Computed values

Task: estimate the r2SCAN+rVV10 result for MoCl5 on bare tetragonal rutile SnO2(110) (molecular adsorption, coverage 0.78 nm⁻²) (remark: the gap nearly closes, so it's sensitive to the cell and method; at best metastable, as a reacted form is lower in r2SCAN+rVV10).
Answer: shortest Cl(adsorbate)-Sn(surface) bond length 2.47 Å, shortest Mo(adsorbate)-O(surface) bond length 2.12 Å and largest-magnitude change in Mo-Cl bond length on adsorption (signed) 0.384 Å